A random alloy of ZrSiS0.5Se0.5 [P4/nmm] was studied in r2SCAN meta-GGA, where its energy of mixing equals 9.4 meV atom⁻¹, its interaction parameter Ω equals 0.112 eV per shared site, its theoretical density equals 5.40 g/cm^3 and its volume in excess of the Vegard's law prediction equals -0.1 %.
A neutral O vacancy in BaSb2B4O12 [C2/c] (site 8f at 0.19 0.18 0.15, O-rich) was studied in r2SCAN meta-GGA, where its formation energy E_f equals 3.63 eV.
Within HSE06 hybrid DFT, WMo3Se8(0001) [No. 187] (Se termination above Mo, Se, Se, Mo, Se, Se and Mo, from the bulk band edges) is found to have an ionisation energy of 5.31 eV.
Sulfur-site carbon in tungstenite (WS2) [No. 194] (under the most favorable growth conditions for the defect) was studied in r2SCAN+rVV10 with HSE06 band edges (remark: further charges may be stable), where its E_form (E_F at midgap) equals 2.50 eV.
A random alloy of Ge0.733Pt0.267Te [R3m] was studied in r2SCAN+rVV10, where its energy of mixing equals 40.7 meV atom⁻¹, its interaction parameter Ω equals 0.416 eV per shared site, its theoretical density equals 7.98 g/cm^3 and its volume in excess of the Vegard's law prediction equals -4.7 %.
Within r2SCAN meta-GGA, LaAgOS(101) [No. 129] (S termination above AgO) is found to have a filled surface-state position with respect to the VB maximum of 0.52 eV and an average surface stress (f_xx + f_yy)/2 (positive in tension) of 0.6 N/m.
Within r2SCAN meta-GGA, V2CP MAX phase(10-10) (P (out of V2P) termination above 2 V (out of V2P) and 2 C) is found to have a work function Φ of 4.78 eV.
Within r2SCAN meta-GGA, a neutral zirconium monovacancy in Zr6CoIn2 [No. 189] (3f site (0.39, 0, 0), under Zr-rich conditions) is found to have a formation energy E_f of 2.39 eV.